Calculated properties

formula; space group; method; result
monoclinic Al2SSe2; Cm; TM; volume 23.2 Å³ per atom
hexagonal Sr3InPO3; P63/mmc; PBEsol; lowest optical phonon at the zone centre (negative if imaginary) -203.5 cm⁻¹
rhombohedral calcium dibromide; R-3m; rev-vdW-DF2; calculated band gap 4.29 eV
rhombohedral MgHg4SSe4; R3m; r2SCAN; formation energy -0.48 eV per atom